Simulation summary

monoclinic SmBi3S6 in P21/m, (10-1) slab
functional: r2SCAN+rVV10
remark: 4f levels left out
ionization energy: 4.6 eV

orthorhombic HgCd2S3 in Cmc21
functional: r2SCAN+rVV10
bulk modulus: 62 GPa

KN5 in Pnma, (010) surface
functional: r²SCAN
surface energy: 0.0 J/m²

KCrV2O7 in P2/c
functional: the spin-polarised Bethe-Salpeter equation (on G0W0's levels from HSE06)
energy of the lowest d-d exciton by the Bethe-Salpeter equation: 2.14 eV

rhombohedral Y2In2Te in R-3m
functional: r²SCAN
volume: 31 Å³ per atom

GdMoO4Br in P-1
functional: r²SCAN
depth of absorption at 30.4 nm by TDDFT: 21.4 nm
depth of absorption at 58.4 nm by TDDFT: 13.5 nm
reflectance at 30.4 nm by TDDFT: 0.65 %
reflectance at 58.4 nm by TDDFT: 3.88 %

monoclinic Li11TiBi5 in Cm
functional: r²SCAN
volume: 22 Å³ per atom

Sc2CuSe in Cmcm
functional: r²SCAN
volume: 19 Å³ per atom

monoclinic Mg5VO6 in C2/m
functional: HSE06
calculated least direct gap: 3.33 eV

monoclinic PbZrO4 in P2/c, temperature: 300, grain: 20
functional: Boltzmann equation in r2SCAN
mean lattice thermal conductivity at 300 K by the Boltzmann equation in r2SCAN: 8.82 W/(m K)
lattice thermal conductivity in its worst direction at 300 K by the Boltzmann equation in r2SCAN: 6.84 W/(m K)
ratio of the best direction's lattice thermal conductivity to the worst's at 300 K by the Boltzmann equation in r2SCAN: 1.50
mean width of the phonons, as a share of their frequency, at 300 K by the Boltzmann equation in r2SCAN: 1.74 %
share of the lattice thermal conductivity that is tunnelling between modes at 300 K by the Boltzmann equation in r2SCAN: 4.10 %
mean lattice thermal conductivity in r2SCAN at 300 K in grains of 20 nm: 3.59 W/(m K)

monoclinic TiTa3B4 in Cm
functional: r²SCAN
volume: 11 Å³ per atom

orthorhombic CaGaP in Pnma
functional: HSE06
formation energy: -0.9 eV per atom

La2Y2O in P4/mmm
functional: r²SCAN
formation energy: -1.2 eV per atom

brannerite-type CuV2O6 in C2/m
functional: r2SCAN with the gap of HSE06, with independent particles
film's extinction coefficient k at 193 nm: 1.52
film's refractive index n at 193 nm: 2.38

tetragonal ordered Mg0.5Hg0.5Se in I-42d, temperature: 300, bands: hse06, carriers: holes, doping: 19
functional: r2SCAN's bands fitted to HSE06's (with spin-orbit coupling)
band gap of the bands used, in HSE06 with spin-orbit coupling: 1.60 eV

orthorhombic Sr2Zn3 in Cmcm
functional: phonons alone in r2SCAN, at 300 K
mean free path of electrons at 300 K in r2SCAN, with any correction for spin-orbit coupling: 4.9 nm
phonon-limited resistivity at 300 K in r2SCAN, with any correction for spin-orbit coupling: 36.65 μΩ cm

Tl2ZnSnS4 in I-42m
functional: r2SCAN+rVV10
formation energy: -0.6 eV per atom

orthorhombic CaRhIn in Pnma, (210) slab
functional: r²SCAN
surface energy: 1.0 J/m²

monoclinic CsBi5S8 in C2/m
functional: r2SCAN+rVV10
volume: 29 Å³ per atom

orthorhombic Zr4CN in Imma, (110) slab
functional: r²SCAN
work function: 3.5 eV

monoclinic YIn3S6 in P21/m, (10-1) slab
functional: r2SCAN+rVV10
ionization energy: 6.2 eV

calcite-type InBO3
functional: r²SCAN
calculated least direct gap: 4.04 eV

corundum (Al2O3)
functional: Boltzmann equation in r2SCAN
share of the lattice thermal conductivity that is tunnelling between modes at 300 K by the Boltzmann equation in r2SCAN: 1.71 %
ratio of the best direction's lattice thermal conductivity to the worst's at 300 K by the Boltzmann equation in r2SCAN: 1.10
lattice thermal conductivity in r2SCAN at 300 K in the worst direction: 34.64 W/(m K)
mean width of the phonons, as a share of their frequency, at 300 K by the Boltzmann equation in r2SCAN: 0.73 %
mean lattice thermal conductivity at 300 K by the Boltzmann equation in r2SCAN: 35.81 W/(m K)
experiment: thermal conductivity 36 W/(m K) (corundum (sapphire), 298 K)

β-Ga2O3
functional: r2SCAN with independent particles and HSE06's gap
Abbe number: 42.6
spread of the onset of absorption between polarisations: 0.66 eV
electronic permittivity by independent particles: 3.47
limiting solar efficiency of a film 500 nm thick: 0.0 %
absorption coefficient at 589 nm: 0.00 per μm
experiment: electronic permittivity 3.6 (β)